DFT results

| Compound | Symmetry | Case | Theory | Remark | Result |
|---|---|---|---|---|---|
| NbMoC₂ | P6̄m2 | - | HSE06 | without LO-TO splitting | maximum zone-center phonon frequency (no LO-TO splitting) 735 cm⁻¹ |
| Ti6IrBi | Pm-3 | at 6 GPa | PBEsol+SOC | doubtful: the average over energy may be far from the value at the Fermi level itself, and can even change the other way | density of states within about 0.2 eV of the Fermi energy 1.080 states/eV per atom |
| CrRh₃ | Pm3̄m | (001) plane strained biaxially by -1% | PBEsol | - | net spin moment 0.28 μB/atom |
| Li2MgCl2Br2 | Cmmm | - | PBEsol | - | polycrystalline shear modulus in the Voigt-Reuss-Hill approximation 13.73 GPa; modulus of elasticity (Hill average) 34.90 GPa; ν_H 0.271; longitudinal wave speed c_L in a polycrystal 3.781 km s⁻¹; transverse sound velocity v_t of the polycrystalline aggregate 2.119 km s⁻¹ |
| BaSrScSbO₆ | R3 | - | HSE06 | - | calculated energy band gap 5.58 eV |
| NaZnP | P6̄m2 | - | r2SCAN0+SOC | - | calculated E_g (direct) 2.558 eV |
| Hf3TiC2S2 | P-3m1 | P-3m1 order with 5% unlike pairs | PBEsol | - | density of states within about 0.4 eV of the Fermi energy 0.220 states/eV per atom; energy relative to the P3m1 ordering 0.377 meV atom⁻¹ |
| Zr₂Br₅Cl | Amm2 | - | HISS | - | calculated E_g (direct) 1.348 eV |
| PdGe | Cmcm | - | LAK | - | density of states within about 0.2 eV of the Fermi energy 0.403 states/eV per atom |
| Ga₂S₂Te | I4₁md | (110) in-plane biaxial strain of -3%, no out-of-plane cell relaxation | PBEsol | - | hole eff. mass (directional harmonic avg.) 0.428 m_0; E(ε) − E(0) 10.87 meV atom⁻¹; direction-averaged in-plane stress σ_ip (positive for tension) -2.300 GPa |
| NaMg₂AlSeS₃ | Cm | (010) plane strained biaxially by +2% | HSE06 | - | calculated E_g (direct) 4.118 eV; E(ε) − E(0) 3.473 meV atom⁻¹; direction-averaged in-plane stress σ_ip (positive for tension) 1.262 GPa |
| HfSn2S3Se3 | R3 | - | r2SCAN+rVV10 | - | hole eff. mass (directional harmonic avg.) 0.448 m_0 |